DFT-HSE06 gives chalcopyrite silver aluminum sulfide (sheared by +1.5% between the [110] and [001] axes) a mean distance to the nearest neighbour of 2.335 Å, a shortest distance from Ag to its first shell of neighbours of 2.571 Å and a longest distance from Ag to its first shell of neighbours of 2.583 Å.

DFT-HSE06 predicts that Cs2Hg2Te3 (space group No. 12) (sheared by +3% between the [100] and [010] axes) has a mean distance to the nearest neighbour of 3.083 Å, a shortest distance from Te to its first shell of neighbours of 2.823 Å and a longest distance from Te to its first shell of neighbours of 3.044 Å.

DFT-r2SCAN gives Mn8V3CrIr4 (space group No. 221) (lattice fixed to that of Ti8V3CrIr4) (remark: doubtful) a mean distance to the nearest neighbour of 2.663 Å and a mean distance from the Mn site to its 8 nearest neighbours of 2.685 Å.

DFT-r2SCAN gives Ta11NbCr4 (space group No. 221) (uniaxial ε_[111] = +2%, ε⊥ = 0) a mean distance to the nearest neighbour of 2.773 Å, a shortest distance from Nb to its first shell of neighbours of 2.771 Å and a longest distance from Nb to its first shell of neighbours of 2.813 Å.